Crystal, Space group, System, Method, Result
BN, F-43m, "B on N's site, charge -1, spin 1/2, about C3v symmetry", r2SCAN on HSE06 geometries, net spin on all the B atoms 0.78 electrons; net spin on all the N atoms 0.22 electrons
cubic diamond (C), -, "B_C-S_C pair, q = 0, S = 1/2, approximate Cs symmetry", HSE06, net spin on all the B atoms 0.01 electrons; net spin on all the C atoms 0.65 electrons; net spin on all the S atoms 0.34 electrons